Q: What does r²SCAN ΔSCF on r²SCAN+rVV10 geometries give for a C atom (in C9H21O3Ti; bonded to 3 H and C; one of 6 alike) of the adsorbed product of the step O-H* + Ti(OiPr)4 → O-Ti(OiPr)3* + iPrOH on hydroxylated α-Al2O3(0001) surface with 15.3 bridging OH groups per nm² (adsorbate coverage of 0.73 per nm²) (remark: its lab check passed, but had no case like this; the product may have lower forms)?
A: The C 1s binding energy (referenced to the vacuum level of the adsorbate-free surface, calibrated to one measured line) is 289.00 eV.

Task: estimate the r²SCAN ΔSCF on r²SCAN+rVV10 geometries result for an O atom (bonded to C and Al) of intact adsorbed Al(OMe)3 on α-cristobalite SiO2(101) with 4.9 single silanols per nm² (coverage 0.61 per nm²) (remark: its lab check passed, but had no case like this).
Answer: O 1s binding energy (referenced to the vacuum level of the adsorbate-free surface, calibrated to one measured line) 536.78 eV, O 1s BE shift from the substrate signal -1.19 eV, O 1s core-level shift excluding final-state screening, relative to the same line of the substrate -1.51 eV and O 1s core-level shift from the substrate line (final-state part only) 0.32 eV

Task: estimate the LAK on r²SCAN geometries result for a Zn atom (bonded to 4 O; 2.75 Å from the defect) at an O vacancy holding two H (charge +2; as one H on metal and a hydroxyl; the missing O was bonded to 1 Ga and 3 Zn; nearest metals Ga at 1.8 Å, Zn at 2.1 Å, Zn at 2.3 Å, Zn at 2.8 Å and Zn at 3.3 Å) in amorphous In-Ga-Zn oxide (In:Ga:Zn = 1:3:6) (remark: such values missed their lab check; a learned potential made the glass; the structure isn't a minimum in HSE06).
Answer: C_Q (e²qQ/h) of ⁶⁷Zn 19.6 MHz

Task: estimate the optB88-vdW//r²SCAN+rVV10 result for the reaction Hf(MeCp)2Me(OMe) → Hf(MeCp)2(OMe)* + Me* (Hf(MeCp)2Me(OMe) = methoxo(methyl)bis(methylcyclopentadienyl)hafnium) at a full inhibitor layer of ethanol (bound by EtOH → C2H5O* + ½ H2; 6.7 per nm²), less one molecule per cell, on bare W(110) surface (surface cell area 1.48 nm²) (remark: not checked against measurements; an unconfirmed saddle; the reference layer relaxed to a lower form).
Answer: E_TS relative to the separated reactants 1.41 eV, barrier height measured from the adsorbed state 2.26 eV and inhibitor-induced shift in transition-state energy (inhibited minus uninhibited surface, each at its best site) 3.83 eV

Q: What does transition-state theory on r²SCAN+rVV10 give for the reaction [O]* + MoO2Cl2 → Cl* + [O]MoO2Cl* at a full inhibitor layer of pivalic acid (bound by tBuCOOH → C5H9O* + O* + ½ H2; 2.6 per nm²) on bare Mo(110) surface (1.54 nm² slab cell, gas phase at 10 Pa) (remark: not checked against measurements; from a constrained structure, not a true saddle; the top may be a constrained point on the way into the layer; with estimated vibrations)?
A: The log10 of the prefactor of the reaction from the adsorbed state in s⁻¹ at 400 °C is 12.2 and the decadic logarithm of the rate coefficient in s⁻¹ for reaction out of the adsorbed state at 400 °C is 10.6.

Task: estimate the DD-PBE0 on HSE06 geometries result for an arsenic interstitial in zinc-blende gallium monoarsenide (space group F-43m, No. 216) (charge state 0, total spin 1/2, point group approx. Cs).
Answer: total arsenic spin population 0.82 electrons and total gallium spin population 0.18 electrons

Task: estimate the DFT-r2SCAN result for substitutional P at the Ni site of the Σ5 (210)[001] symmetric tilt grain boundary in CsCl-type NiAl (most favorable segregation site, 1 solute per 0.73 nm²).
Answer: shortest P–Ni interatomic distance involving the solute 2.18 Å, shortest P–Al interatomic distance involving the solute 2.46 Å, net Bader charge of the P solute -1.66 e and site volume of the P solute from Voronoi tessellation 12.4 Å^3

Task: estimate the B2GP-PLYP-D3(BJ)//ωB97X-D3(BJ) result for F atom loss from gaseous SiF3(NiPr2) to form SiF2(NiPr2) (remark: not checked against measurements).
Answer: D_0 6.95 eV

Task: estimate the r²SCAN+rVV10 result for a 4-atom Ni cluster on monolayer MoS2 (unreacted with the surface) (remark: this method missed its lab check).
Answer: energy of the heaped or upright form less the flat-lying form 0.54 eV

Q: What does RPBE//r²SCAN+rVV10 give for the reaction H(g) → H(surface) on initially bare AlN(10-10), after adsorbing 8.6 H per nm² (0.93 nm² cell) (remark: not checked against measurements)?
A: The integral reaction energy at this coverage, averaged from zero coverage is -3.03 eV.

Task: estimate the r²SCAN+rVV10 result for the etch step (*N)2(*NH)Sn(NH2) + HF(g) → (*N)2(*NH)SnF + NH3(g) (HF replacing NH2; Sn in place of the reacting Si atom) on β-phase Si3N4 (0001) surface functionalized with NH2 at 6.0 groups/nm² and NH at 6.0 groups/nm² (cell area 1.50 nm²).
Answer: highest occupied level of the slab relative to the vacuum level before reaction -4.24 eV, energy of the lowest unoccupied state of the initial slab, referenced to vacuum -0.70 eV, highest occupied energy level of the slab relative to vacuum after the reaction step and removal of any gaseous product -4.55 eV and E_LUMO − E_vac of the slab (after the step, any gaseous product desorbed) -0.93 eV

Task: estimate the ωB97M-V without VV10//ωB97X-D3(BJ) result for gaseous AlO(OH) (name: hydroxooxoaluminium) (remark: not checked against measurements).
Answer: mean static electronic polarizability ⟨α⟩ 5.16 Å^3

Task: estimate the B2GP-PLYP-D3(BJ)//ωB97X-D3(BJ) result for dissociative electron attachment to gas-phase TaS2 yielding TaS⁻ + S (remark: not checked against measurements).
Answer: thermochemical reaction threshold ΔE(0 K) 4.42 eV

Task: estimate the DFT-PBEsol result for the gold interstitial in diamond (carbon) (lowest-energy state along the hop path) (remark: the same calculation in r2SCAN missed its lab check).
Answer: charge-state -1 relaxation volume, Fermi level pinned to the valence band edge 25.4 Å^3 and Ω_rel for q = -1 with E_F at the conduction-band minimum 24.6 Å^3

Task: estimate the r²SCAN+rVV10//rev-vdW-DF2 result for the reaction Ti(CH3CH(CH3)O)3* → Ti(CH3CH(CH3)O)2* + CH3CH(CH3)O* on N/Ti-terminated TiN(100) (remark: the same calculation in rev-vdW-DF2 missed its lab check).
Answer: energy barrier for the surface reaction from the adsorbed initial state 1.27 eV

Task: estimate the B3LYP-D4/C-PCM result for the first intermediate in the aqueous cleavage of the Ge-Ge bond of Ge(GeH3)(OH)2-GeH3 (a cluster model of germanium) by HF with H3O⁺ (3 further explicit waters, etchant at 1 mol/L, its parts already together, associative path; at this point: adduct).
Answer: Ge–Ge(leaving group) distance 2.452 Å, length of the new Ge-F bond 1.824 Å and angle of the new bond relative to the bond to the leaving group 114 degrees

Task: estimate the r²SCAN+rVV10 with HSE06 band edges + a hydrogenic model with r²SCAN's band mass result for Ge on Sb's site in zinc-blende InSb (space group F-43m) (remark: an unsure finite-size correction; spin-orbit coupling matters here, and is left out; this method missed its lab check).
Answer: acceptor ionization energy (0/-1) 0.02 eV and (0/-1) charge transition level below the CBM 0.34 eV
Measurements on InSb (F-43m) find a defect level above the valence band of 9.25 meV, or 0.00925 eV (for Ge, acceptor, Sb site, far-infrared absorption). Measurements on InSb (zincblende, F-43m) find a defect level above the valence band of 9.25 meV (for Ge, acceptor).

Task: estimate the r²SCAN+rVV10 result for the reaction H2(g) + Cl* → H* + HCl(g) (exchange with a surface group; the two bonds swap partners) at a surface Ge atom on chlorine-terminated Ge(110) surface (1.36 nm² supercell) (remark: includes the strain of a crowded layer).
Answer: transition-state interatomic distance of the H–Ge bond made in the reaction 1.78 Å, transition-state interatomic distance of the H–Cl bond made in the reaction 1.75 Å, transition-state interatomic distance of the H–H bond broken in the reaction 0.89 Å, transition-state interatomic distance of the Ge–Cl bond broken in the reaction 2.50 Å and lower bound on the TS imaginary frequency 761 cm-1

Task: estimate the B2GP-PLYP-D3(BJ)//ωB97X-D3(BJ) result for the gas-phase dissociation SnMe(NH2)3 → SnMe(NH2)2 + NH2 (remark: not checked against measurements).
Answer: D_0 3.13 eV

Q: What does binary-encounter-Bethe (BEB) theory on Hartree-Fock orbitals with an ωB97M-V threshold give for gaseous OsMe3 (name: trimethylosmium) (remark: not checked against measurements; Hartree-Fock's electronic state may differ from DFT's)?
A: The total ionisation cross section σ_ion for 8 eV electrons is 0.147 Å², the total ionisation cross section σ_ion for 10 eV electrons is 0.597 Å², the total ionisation cross section σ_ion for 12 eV electrons is 1.34 Å², the total ionisation cross section σ_ion for 15 eV electrons is 3.06 Å², the total ionisation cross section σ_ion for 20 eV electrons is 6.83 Å² and the total ionisation cross section σ_ion for 30 eV electrons is 11.7 Å².

Q: What does DFT-r2SCAN give for substitutional germanium on the hafnium site in ordered Hf0.5Zr0.5O2 (space group Pc, No. 7) (chemically ordered alloy, most stable configuration at every charge state) (remark: not checked against measurements)?
A: The charge-state -2 relaxation volume, Fermi level pinned to the valence band edge is 9.6 Å^3, the Ω_rel for q = -2 with E_F at the conduction-band minimum is 5.4 Å^3, the slope of defect formation energy vs. (001) biaxial tensile strain, charge state -2, Fermi level at VBM is -186 meV/% and the formation energy change per unit tensile strain under [100] uniaxial stress, q = -2, E_F at the valence band maximum is -16 meV/%.

Task: estimate the optB88-vdW//rev-vdW-DF2 result for CH3CHI* → CH3CH* + I* on Cu(111) (remark: not checked against measurements).
Answer: ΔE of reaction with adsorbates at infinite separation -0.64 eV

Task: estimate the a collision-limit estimate on CCSD(T)//PBE0-D3(BJ) result for the gas-phase reaction B(vinyl)Cl2 → BCl2 + vinyl (remark: not checked against measurements).
Answer: log₁₀ of the upper-bound high-pressure-limit rate coefficient in s⁻¹ at 200 °C -34.0, log₁₀ of the upper-bound high-pressure-limit rate coefficient in s⁻¹ at 300 °C -24.8 and log₁₀ of the upper-bound high-pressure-limit rate coefficient in s⁻¹ at 400 °C -18.2

Q: What does r²SCAN+rVV10//rev-vdW-DF2 give for (111)-oriented Al3Sc with Al(N(CH3)2)2Br adsorbed on its Al/Sc-terminated surface (remark: the same calculation in rev-vdW-DF2 missed its lab check)?
A: The adsorption energy, with more negative values meaning stronger binding is -2.25 eV and the formation energy E_f with respect to solid aluminum and gaseous HBr, CH4, NH3 and H2 is 0.38 eV.